crystal; space group; system; theory; remark; formation energy [eV]
ZrNb3N4; P-6m2; neutral Nb vacancy (site 1 of 2), 32-atom cell, from the pure elements; DFT (PBEsol); -; 3.29
shandite Co₃Sn₂Se₂; -; V_Se[0], 28-atom cell, from the pure elements; r2SCAN meta-GGA; -; 1.79
Ga5AlN3Sb3; Cm; neutral Al-on-Sb antisite (site 2 of 2), 36-atom cell, from the pure elements; LAK; doubtful: it includes the strain energy of another functional's geometry; 1.56
CdZnGeO4; Cmcm; neutral O vacancy (4-fold site), 28-atom cell, from the pure elements; MACE-MPA-0+D3(BJ) (machine-learned potential); -; 3.92
MgY₄Te₅; I4/m; Yᵢ[0], 30-atom cell, from the pure elements; HSE06 hybrid DFT; doubtful: it includes the strain energy of another functional's geometry; 2.16
Pt4PdAu; P4/mmm; neutral Au vacancy, 24-atom cell, from the pure elements; PET-MAD-S 1.6 (machine-learned potential); -; 0.82
YZrZn₄; F4̄3m; V_Y[0], 24-atom cell, from the pure elements; r2SCAN+SOC; -; 1.84
nickel diantimonide (NiSb₂); Pa3̄; V_Sb[0], 24-atom cell, Ni-rich; N12; doubtful: it includes the strain energy of another functional's geometry; 2.01
Hf₄InTe₈; R3̄m; V_Hf[0] (site 2 of 2), 26-atom cell, from the pure elements; optB88-vdW; doubtful; 3.79
GaAl₅As₃Sb₃; Pm; Al_Sb[0] (site 2 of 3), 48-atom cell, from the pure elements; PET-OMat-S (machine-learned potential); -; 2.26
Pt₂Pd₄GeSi₂; P1; Pd_Pt[0] (3-fold site), 27-atom cell, from the pure elements; PET-OMat-S (machine-learned potential); -; -0.18
Ca5CoO6; C2/m; neutral H interstitial, 36-atom cell, from the pure elements; SOGGA11; doubtful: it includes the strain energy of another functional's geometry; 0.59
Hf₂ZrNi₄Sb₄; I4̄2m; Sbᵢ[0], 33-atom cell, from the pure elements; BEEF-vdW; doubtful: it includes the strain energy of another functional's geometry; 2.08
ZrRh₆Ge₄; P6̄m2; Cᵢ[0], 33-atom cell, from the pure elements; r2SCAN meta-GGA; -; 1.85
Ag₄Sn₃Se₈; R3̄m; Se_Sn[0], 30-atom cell, from the pure elements; DFT (PBEsol); -; 1.75
Pb₂CdSnTe₄; R3m; Pb_Te[0] (next to 3 Pb and 3 Sn), 32-atom cell, from the pure elements; DFT-LDA; doubtful: it includes the strain energy of another functional's geometry; 1.66
YScN₂; C2/m; Y_Sc[0] (site 2 of 2), 32-atom cell, from the pure elements; MACE-MPA-0+D3(BJ) (machine-learned potential); -; 0.48
Na₂BiSbTe₄; P2/m; Sb_Bi[0], 32-atom cell, from the pure elements; DFT (PBEsol); -; 0.33
Zr₂PbO₂; I4/mmm; Zr_Pb[0], 25-atom cell, from the pure elements; r2SCAN+rVV10; -; 1.65
Hf₂FeIr₂CoGa₂; P4̄m2; V_Co[0], 32-atom cell, from the pure elements; DFT (PBEsol); -; 0.01
Ta₂RuCoSi₂; R3̄m; V_Si[0], 24-atom cell, from the pure elements; rev-vdW-DF2; doubtful: it includes the strain energy of another functional's geometry; 1.75
ordered Sn₀.₁₂₅Ge₀.₆₂₅Si₀.₂₅; Pm; V_Si[0] (site 2 of 2), 32-atom cell, from the pure elements; TPSS; doubtful: it includes the strain energy of another functional's geometry; 1.05
ordered In₀.₅Ga₀.₅P₀.₇₅As₀.₂₅; Amm2; Oᵢ[0], 32-atom cell, from the pure elements; LAK; doubtful: it includes the strain energy of another functional's geometry; -1.45
Li₄ZnN₂; R3̄m; Li_Zn[0], 28-atom cell, from the pure elements; DFT (PBEsol); -; 1.30